Calculated properties

Task: estimate the HSE06 on r2SCAN geometries result for an In atom (bonded to 6 O and 1 H; to 7 O without the defect; 2.02 Å from the defect) at an O vacancy holding one H (charge +1; as H on metal; the missing O was bonded to 3 In and 1 Zn; nearest metals In at 2.1 Å, In at 2.1 Å, In at 2.5 Å, Zn at 2.7 Å and Ga at 3.1 Å) in a-InGaZnO4 (cooling rate 3 K/ps) (remark: such values missed their lab check, which had only other elements; a learned potential made the glass).
Answer: nuclear quadrupole interaction constant C_Q(¹¹⁵In) -77 MHz